Calculated properties

crystal; symmetry; system; theory; result
ordered CdS0.25Se0.5Te0.25; Amm2; -; DFT (r2SCAN); "a-axis lattice constant 4.366 Å; cell parameter along the b axis 8.745 Å; cell length c 12.35 Å"
In7AlP2Sb6; Pm; Hf substituting for In (site 3 of 7), 1 in 14; DFT (r2SCAN); "a-axis lattice constant 8.960 Å; cell parameter along the b axis 4.515 Å; cell length c 12.66 Å; mean dopant–neighbour distance over the 4 closest atoms 2.736 Å; relative change in mean atomic volume 0.223 %"
PbSnSTe; P1; Se(Te) defect (next to 2 Pb and 4 Sn), 1 in 8; DFT (PBEsol); "a-axis lattice constant 4.284 Å; cell parameter along the b axis 7.351 Å; cell length c 7.533 Å; mean dopant–neighbour distance over the 6 closest atoms 3.037 Å; relative change in mean atomic volume -1.041 %"
Ga7P5As2; Imm2; Zn(Ga) defect (site 4 of 4), 1 in 14; DFT (r2SCAN); "a-axis lattice constant 3.877 Å; cell parameter along the b axis 27.37 Å; cell length c 5.506 Å; mean dopant–neighbour distance over the 4 closest atoms 2.400 Å; relative change in mean atomic volume -0.276 %"